Simulation summary

hybrid DFT (HSE06) run on TiRhGe(10-10) slab in No. 194, thickness t = 11.2 Å finished: electron work function = 4.87 eV
hybrid DFT (HSE06) run on aluminium orthovanadate in No. 216, P_O, sublattice concentration 1/16 (remark: doubtful) finished: calculated largest gap near EF = 2.325 eV
MGGAC run on BeZnSn2As4 in No. 121, neutral Zn_Sn, 32 atoms/cell finished: calculated largest gap near EF = 1.076 eV, calculated energy of the lowest unoccupied state relative to the highest occupied state = 0.000 eV
optB88-vdW run on La2Pt2SbP(11-20) slab in No. 156, thickness t = 6.6 Å (remark: doubtful: it includes the strain energy of another functional's geometry) finished: γ_surf = 1.13 J/m2
r²SCAN-L run on Sc3InN4 in No. 65, Zr_Sc (site 3 of 3), sublattice concentration 1/12 (remark: doubtful: it includes the strain energy of another functional's geometry) finished: substitution energy = 0.40 eV
hybrid DFT (HSE06) run on CaLa2Ni2(110) slab in No. 65, thickness t = 12.1 Å finished: DOS within ~0.2 eV of EF = 0.806 states/eV per atom
DFT-PBEsol run on Cs2Pb2STe2(010) slab in No. 12, thickness t = 7.9 Å finished: EA = 2.46 eV
DFT (LDA) run on Sr4Mg4Ga3Sn in No. 6 finished: DOS within ~0.4 eV of EF = 0.622 states/eV per atom
DFT-PBEsol run on HfTi2VN4 in No. 99, Se_N (next to 1 Hf and 5 Ti), sublattice concentration 1/16 finished: DOS within ~0.4 eV of EF = 0.541 states/eV per atom, electron spin polarization in an energy window around EF = 5.10 %, net spin magnetization integrated over the cell = 0.777 μB, highest spin moment of any atom = 0.159 μB
DFT-PBEsol run on Cs3RbPd2Se4 in Cm finished: E_form = -0.91 eV atom⁻¹
PET-OMat-S (machine-learned potential) run on CrRu5Al4(110) slab in No. 123, thickness t = 8.4 Å finished: γ_surf = 2.24 J/m2
RS-DDH run on Rb2PdHg2Cl8 in No. 12, F_Cl (1-fold site), sublattice concentration 1/16 finished: calculated largest gap near EF = 5.099 eV, calculated energy of the lowest unoccupied state relative to the highest occupied state = 5.099 eV
DFT (r2SCAN) run on 24R-carborundum, Pd_Si (site 6 of 8), doped with 12.5% palladium finished: a-axis lattice constant = 3.079 Å, c-axis length = 62.13 Å, average distance from the impurity site to the 4 nearest atoms = 2.077 Å, volume change per atom = 2.841 %
r²SCAN+D3(BJ) run on diindium pentatelluride(II) in No. 15, 2D sheet, N = 2 layers (remark: doubtful: the cells may differ in a second way, such as a distortion that only some of them made, so their differences needn't come from the stated change) finished: mh* (harmonic average over directions) = 0.638 m_e
WC run on MgS in F-43m finished: G_VRH = 17.89 GPa, Hill-averaged Young's modulus = 48.66 GPa, elastic stiffness constant C11 = 70.48 GPa, elastic stiffness constant C12 = 51.75 GPa, elastic stiffness constant C44 = 27.55 GPa, Poisson's ratio from the Hill-averaged bulk and shear moduli = 0.360
hybrid DFT (HSE06) run on BaLa2Se3 in P-3m1 finished: DOS within ~0.4 eV of EF = 0.351 states/eV per atom
r²SCAN+SOC run on CaLa4Y in P4/mmm, (110) surface, 10.4 Å film (remark: doubtful: it includes the strain energy of another functional's geometry) finished: γ_surf = 0.76 J/m2
DFT (r2SCAN) run on Sc2HfTaC4 in P2/m, neutral Sc vacancy (site 1 of 2), 32-atom cell, from the pure elements finished: ΔEf = 8.24 eV
hybrid DFT (HSE06) run on RbSbS2 in P-1, (010) surface, 9.2 Å film finished: EA = 2.77 eV
DFT (r2SCAN) run on InGa7N8 in No. 6 finished: a-axis lattice constant = 5.598 Å, lattice parameter b = 3.223 Å, c-axis length = 10.52 Å
r²SCAN+rVV10 run on tungsten sulfide selenide in No. 187, Sb_S, sublattice concentration 1/8 finished: substitution energy = 2.74 eV
HSE12s run on Ti5Si4 in No. 92, As_Si (site 2 of 2), sublattice concentration 1/16 finished: DOS within ~0.4 eV of EF = 0.441 states/eV per atom
MS1 run on Sn4Ge4AsO15 in No. 44 finished: highest spin moment of any atom = 0.423 μB
DFT (r2SCAN) run on IrRhP4 in No. 7 finished: onset energy of strong light absorption (abs. coeff. 10/μm) = 1.633 eV, R at 589 nm = 44.32 %, index of refraction n for 589 nm light = 4.768, extinction coefficient k at 589 nm = 0.991, index of refraction n for 193 nm light = 1.959, extinction coefficient k at 193 nm = 2.440
DFT-PBEsol run on cupric molybdate-III(100) slab, thickness t = 4.6 Å (remark: not the ground state) finished: valence band maximum below the vacuum level = 5.10 eV
DFT-PBEsol run on FrPbBi in No. 44 finished: average volume per atom = 41.0 A^3/atom
DFT (r2SCAN) run on UCoGa5 in No. 123 finished: DOS within ~0.4 eV of EF = 0.710 states/eV per atom
DFT (r2SCAN) run on Y2Pt4CuGe3 in P-4m2, neutral Pt vacancy (site 2 of 3), 30-atom cell, from the pure elements finished: ΔEf = 1.15 eV
DFT-PBEsol run on Hf6C in No. 162, neutral Vac_Hf, in the carbon-rich limit, using a cell of 28 atoms finished: ΔEf = 3.37 eV
DFT (LDA) run on Ag3AuS2 in No. 15, neutral Au_Ag (6-fold site), 24 atoms/cell finished: calculated largest gap near EF = 0.547 eV, calculated energy of the lowest unoccupied state relative to the highest occupied state = 0.547 eV
DFT (r2SCAN) run on CaLa2Ag5Au in No. 38 finished: average volume per atom = 24.4 A^3/atom
DFT-PBEsol run on MgCd2SSe2 in Cmc21, (100) surface, 6.3 Å film finished: valence band maximum below the vacuum level = 6.17 eV